Simulation summary

Cs2SiH6 (space group Fm-3m) (+2% strain along [001], no Poisson relaxation) was studied in GAM, where its ΔE vs. the undeformed cell equals 0.373 meV per atom and its uniaxial stress (tension positive) equals 0.513 GPa. Within r2SCAN+D3(BJ), TlGaSeTe (space group P-6m2) (ε_biax = -1.5% in the (0001) plane) is found to have a ΔE vs. the undeformed cell of 3.545 meV per atom and an avg. in-plane stress (+ = tension) of -1.244 GPa. Within PET-OMat-S (machine-learned potential), In8Al2P8BiSb (space group Pm) (ε_biax = -1% in the (010) plane) is found to have a ΔE vs. the undeformed cell of 1.795 meV per atom and an avg. in-plane stress (+ = tension) of -1.088 GPa. Within HSE06, UFe3B2 (space group P6/mmm) (+3% biaxial strain in the (0001) plane) is found to have a ΔE vs. the undeformed cell of 35.63 meV per atom and an avg. in-plane stress (+ = tension) of 17.51 GPa. Within PBEsol+SOC, RbUO3Cl (space group P2_1/m) (ε_[100] = +3%, uniaxial) is found to have a ΔE vs. the undeformed cell of 2.445 meV per atom and a uniaxial stress (tension positive) of 1.236 GPa. Cd2Hg4Se3S3 (space group P1) (ε_biax = +2% in the (010) plane) was studied in PBEsol, where its ΔE vs. the undeformed cell equals 5.001 meV per atom and its avg. in-plane stress (+ = tension) equals 1.576 GPa. L12 TiPt3 (space group Pm-3m) (+1% uniaxial strain along [001], other dimensions held) was studied in HSE06, where its ΔE vs. the undeformed cell equals 1.694 meV per atom and its uniaxial stress (tension positive) equals 3.699 GPa. Within EAM (force field), Ti5Pd (space group P4/mmm) (ε_[001] = +0.8%, uniaxial) is found to have a ΔE vs. the undeformed cell of 0.149 meV per atom and a uniaxial stress (tension positive) of 0.345 GPa. Al8SiCN4S2 (space group Amm2) (ε_[100] = -3%, uniaxial) was studied in MACE-MPA-0 (machine-learned potential), where its ΔE vs. the undeformed cell equals 5.353 meV per atom and its uniaxial stress (tension positive) equals -4.040 GPa. ordered Cu2Zn0.5Hg0.5GeSSe3 (space group Cm) (ε_biax = -1.5% in the (001) plane) was studied in GAM, where its ΔE vs. the undeformed cell equals 3.354 meV per atom and its avg. in-plane stress (+ = tension) equals -1.408 GPa. Within PET-MAD-S 1.6 (machine-learned potential), β-MoB (ε_[010] = -1.6%, uniaxial) is found to have a ΔE vs. the undeformed cell of 2.718 meV per atom and a uniaxial stress (tension positive) of -5.479 GPa. CuAu-type NiPt ([001], [100] shear strain component = +4.5%) was studied in MEAM (force field), where its ΔE vs. the undeformed cell equals 9.012 meV per atom and its shearing stress equals 4.946 GPa. cubic PdSe2 ([110], [001] shear strain component = +3.6%) was studied in PBEsol, where its ΔE vs. the undeformed cell equals 1.291 meV per atom and its shearing stress equals 0.748 GPa. ordered Ge0.5Si0.5O2 (space group I4_1md) (ε_biax = -3% in the (001) plane) was studied in PBEsol+D3(BJ), where its ΔE vs. the undeformed cell equals 25.49 meV per atom and its avg. in-plane stress (+ = tension) equals -16.28 GPa. Co2C (space group Pnnm) (ε_[100] = -0.75%, uniaxial) was studied in PBEsol, where its ΔE vs. the undeformed cell equals 0.337 meV per atom and its uniaxial stress (tension positive) equals -1.633 GPa. Within r2SCAN+rVV10, PdS2O5 (space group C2/c) (+2.4% (010) biaxial strain, out-of-plane dimension fixed) is found to have a ΔE vs. the undeformed cell of 0.943 meV per atom and an avg. in-plane stress (+ = tension) of 0.881 GPa. BaAl4O7 (space group C2/c) (+3.6% strain along [001], no Poisson relaxation) was studied in PBEsol (remark: doubtful: two programs disagree under PBEsol), where its ΔE vs. the undeformed cell equals 10.00 meV per atom. Within PET-MAD-S 1.6 (machine-learned potential), Ge2SnTe4 (space group C2/m) (-0.8% biaxial strain in the (001) plane) is found to have a ΔE vs. the undeformed cell of 0.650 meV per atom and an avg. in-plane stress (+ = tension) of -0.426 GPa. Within PBEsol, hcp Al (ε_[0001] = -1.6%, uniaxial) (remark: doubtful: the k-mesh, or the interpolation on it, may be too coarse) is found to have a ΔE vs. the undeformed cell of 2.607 meV per atom and a uniaxial stress (tension positive) of -2.980 GPa. Within PET-MAD-S 1.6 (machine-learned potential), LiYTi2O6 (space group R3) (ε_[11-20] = +0.5%, uniaxial) is found to have a ΔE vs. the undeformed cell of 0.171 meV per atom and a uniaxial stress (tension positive) of 0.927 GPa. TiWAlC (space group P-6m2) (+1% uniaxial strain along [1-100]) was studied in PET-MAD-S 1.6 (machine-learned potential), where its ΔE vs. the undeformed cell equals 1.090 meV per atom and its uniaxial stress (tension positive) equals 2.657 GPa. Within PBEsol, CsRbPtH4 (space group I-4m2) (ε_[100] = +1%, uniaxial) is found to have a ΔE vs. the undeformed cell of 0.069 meV per atom and a uniaxial stress (tension positive) of 0.102 GPa. Within PBEsol, rhombohedral CdSnO3 (+2% strain along [11-20], no Poisson relaxation) is found to have a ΔE vs. the undeformed cell of 4.105 meV per atom and a uniaxial stress (tension positive) of 5.003 GPa. Within PET-OMat-S (machine-learned potential), K3SbO4 (space group P-43n) (-1.5% biaxial strain in the (001) plane) is found to have a ΔE vs. the undeformed cell of 2.068 meV per atom and an avg. in-plane stress (+ = tension) of -1.066 GPa.